## Bi2O2S [P-3m1, trigonal], -1% biaxial strain in the (0001) plane
DFT-HSE06 results
mean atomic volume: 18 A^3/atom